DFT results

At the r²SCAN+rVV10 level, SiH3(NMe2) adsorbed on bare monoclinic HfO2(-111) (coverage 0.76 per nm², intact) shows a shortest bond from adsorbate N to surface Hf of 2.37 angstrom, a shortest bond from adsorbate H to surface Hf of 1.98 angstrom, a shortest bond from adsorbate Si to surface O of 1.81 angstrom, a largest change in Si–N bond distance upon adsorption of 0.242 angstrom, a largest change in Si–H bond distance upon adsorption of 0.121 angstrom and a largest change in C–N bond distance upon adsorption of 0.029 angstrom. At the rev-vdW-DF2 level, HN(CH3)2 on Hf/N-terminated HfN(100) (remark: the program warned about an electronic state) shows a shortest N–Hf bond length between adsorbate and surface of 2.43 angstrom and a C-N bond length of the adsorbed species of 1.48 angstrom.